Computed values

| Crystal | System | Method | Remark | Infrared intensity gained (per cell, as that of one line of the same height) [km/mol] |
|---|---|---|---|---|
| (101)-oriented alpha-cristobalite SiO₂ with 4.9 Q3 Si-OH surface sites per nm² | gain peak (mostly the O-H stretch of weakly hydrogen-bonded OH bonded to Si) in the infrared difference spectrum (after less before, reacting groups only, field normal to the surface, 20 cm-1 line width) of the step O-HfCl3* + O → O-HfOCl2* + Cl (earlier: HfCl4 binds at O-H and loses Cl as HCl), computational cell 1.6 nm² in area | r2SCAN+rVV10 | not checked against measurements; the product may have lower forms | 13 |
| bare Mo(110) | gain peak (mostly the antisymmetric deformation of CH3 bonded to three Mo) in the infrared difference spectrum (after less before, reacting groups only, field normal to the surface, 20 cm-1 line width) of the step GaMe3 → GaMe2* + Me*, 1.1 nm² cell | r2SCAN+rVV10 | not checked against measurements; the product may have lower forms | 3.7 |
| hydroxylated monoclinic HfO₂(-111) slab carrying 2.3 bridging and 2.3 terminal OH groups per square nanometer | gain peak (mostly the O-H stretch of hydrogen-bonded OH bonded to two Hf; the 2nd highest in wavenumber of 3 such) in the infrared difference spectrum (after less before, reacting groups only, field normal to the surface, 20 cm-1 line width) of the step O-H* + TaCl5 → O-TaCl4* + HCl, computational cell 1.3 nm² in area | r2SCAN+rVV10 | not checked against measurements; the product may have lower forms | 15 |